DFT results

formula  symmetry  case  functional  remark  highest phonon wavenumber at q = 0 (without LO–TO splitting) [cm⁻¹]
K2TlNbO4  I-42m, tetragonal  -  SevenNet-l3i5 (machine-learned potential)  without LO-TO splitting  782
Cd4MgO5  I4/m, tetragonal  -  MACE-MPA-0 (machine-learned potential)  without LO-TO splitting  405
Mg3Pt2Sn2  R-3m, rhombohedral  -  PET-OMat-S (machine-learned potential)  without LO-TO splitting  302
C6H16Cu2N2O12  P-1, triclinic  at 1.5 GPa  MACE-MPA-0+D3(BJ) (machine-learned potential)  without LO-TO splitting  3350
SbTeO  I4/mmm, tetragonal  -  SevenNet-l3i5 (machine-learned potential)  without LO-TO splitting  339
Zr3NbCN3  P4/mmm, tetragonal  -  DFT-HSE06  without LO-TO splitting  598
Au2TaSe  R-3m, rhombohedral  -  DFT-HSE06  without LO-TO splitting  157
Cu8Ge  I4/mmm, tetragonal  -  PET-MAD-S 1.6 (machine-learned potential)  without LO-TO splitting  211
H4PbPCl3  R3  -  DFT-PBEsol  without LO-TO splitting  2400
TaPt  Pm-3m, cubic  -  DFT (LDA)  without LO-TO splitting  44
Ca2Rh  I4/mcm, tetragonal  -  DFT-PBEsol  without LO-TO splitting  217
Sc4AgNi2Cd  R-3m, rhombohedral  -  DFT-PBEsol  without LO-TO splitting  235